DFT results

* c-Si, Ge_Si–Co_i, charge +1, spin 1, about C2v symmetry, nucleus: Si with 4 Si at 2.35 to 2.39 Å and 1 Co at 2.42 Å, 2.42 Å from the atom with the most spin, mean of 2 alike: r2SCAN on HSE06 geometries integrated spin magnetization in the atom's Voronoi volume 0.048 electrons